Calculated properties

Q: What does B3LYP-D4/C-PCM give for the aqueous cleavage of the Si-Si bond of Si(SiH3)(OH)2-SiH3 (a cluster model of silicon) by F⁻ (2 further explicit waters, etchant at 1 mol/L, associative path) (remark: this method missed its lab check)?
A: The Gibbs free energy increase at 25 °C between the two points that define the ωB97M-V barrier is 39.0 kJ mol⁻¹.

Task: estimate the HSE06 ΔSCF on r2SCAN+rVV10 geometries result for a surface Hf atom (bonded to 5 O, and to Cl of the adsorbate; 0.8 Å below the adsorbate-free surface's top heavy atom; one of 2 alike) beside reacted SiCl4 (split into Cl3Si (on Hf and O) and Cl (on Hf)) on bare m-HfO2(001) surface (adsorbed at an areal density of 0.95/nm²) (remark: its lab check passed, but had no case like this; the surface is metastable, as it has a lower form; includes a rearrangement of the slab; its calibration, in a metal, may not carry over; other products may be lower; less sure for a transition metal in a compound).
Answer: Hf 4f7/2 binding energy (referenced to the vacuum level of the adsorbate-free surface, calibrated to one measured line) 21.92 eV

Task: estimate the HSE06 result for a nearest-neighbor C_i–Al_C pair in cubic diamond (C) (global-minimum configuration found for each charge state).
Answer: change in charged-state formation energy at E_F = VBM, q = -2, hydrostatic ΔV/V = -1.5% 912 meV, change in charged-state formation energy at E_F = VBM, q = -2, hydrostatic ΔV/V = +1.5% -893 meV, change in defect formation energy at -2% biaxial strain in the (001) plane, most favorable orientation, charge state -2, Fermi level at the VBM 947 meV, change in defect formation energy at +2% biaxial strain in the (001) plane, most favorable orientation, charge state -2, Fermi level at the VBM -3031 meV, change in defect formation energy at -1% strain under uniaxial stress along [110] for charge state -2, most favorable orientation, Fermi level at the VBM 146 meV and change in defect formation energy at +1% strain under uniaxial stress along [110] for charge state -2, most favorable orientation, Fermi level at the VBM -836 meV

Q: What does r2SCAN with semicore states give for a Zn atom (bonded to 4 O at 1.91 to 2.02 Å) in amorphous Ga-Zn-O with Ga:Zn = 2:1 (no defects, quench #6) (remark: such values missed their lab check; a learned potential made the glass)?
A: The ⁶⁷Zn NMR quadrupolar coupling parameter C_Q is -15.8 MHz.

Task: estimate the rev-vdW-DF2 with HSE06 band edges result for Pt_Mo in 3R-MoS2 (Δμ_i = 0 for all elements, relative to the elemental phases) (remark: not checked against measurements).
Answer: energy of defect formation with the Fermi level at the gap centre 4.86 eV and lowest-formation-energy charge state at midgap -1 e

Task: estimate the ωB97M-V/C-PCM//B3LYP-D4 result for the scission of the Si-N bond of Si(NH2)F2-NHSiH3 (a Si3N4 model cluster) by H2PO4⁻ in aqueous solution (3 added explicit waters, c(etchant) = 1 mol/L, along the associative path) (remark: this method missed its lab check).
Answer: Gibbs free energy of association of the separated reactants into the reactant complex at 25 °C 19.3 kJ mol⁻¹, ΔG‡(TS1) vs. separated reactants (Si–O formation + H transfer, 25 °C) 31.3 kJ mol⁻¹, ΔG of the first intermediate (adduct) vs. separated reactants at 25 °C -35.4 kJ mol⁻¹, ΔG of TS2 vs. separated reactants (Si–O formation, 25 °C) 0.6 kJ mol⁻¹, Gibbs free energy of the second intermediate (adduct) relative to the separated reactants at 25 °C -16.4 kJ mol⁻¹ and Gibbs energy ΔG of transition state 3 (hydrogen transfer step) with respect to infinitely separated reactants at 25 °C 2.7 kJ mol⁻¹

Task: estimate the LAK on r2SCAN geometries result for an O atom (bonded to 1 In and 3 Ga; to 1 In and 2 Ga without the defect; 3.82 Å from the defect) at an O vacancy (charge 0; the missing O was bonded to 3 Ga; nearest metals Ga at 1.9 Å, Ga at 2.2 Å, Ga at 2.4 Å, Ga at 2.6 Å and Ga at 3.9 Å) in amorphous In-Ga-O with In:Ga = 1:5 (remark: such values missed their lab check; a learned potential made the glass).
Answer: ¹⁷O QCC (C_Q) -2.01 MHz

Task: estimate the ωB97M-V/SMD//B3LYP-D4 result for the second transition state in the aqueous cleavage of the Si-Si bond of SiH2-SiH2 in the ring SiH2(SiH2)4 (a cluster model of amorphous silicon) by OH⁻ (3 further explicit waters, etchant at 1 mol/L, associative path; at this point: Si-Si breaks).
Answer: WBI(Si–Si_leaving) 0.74, IAO charge on the central Si atom 0.60 e and IAO atomic charge on the departing Si atom 0.01 e